Calculated properties

DFT-r2SCAN run on D023 Al3Zr(100) surface, t_film = 8.0 Å finished: surface energy = 1.82 J/m²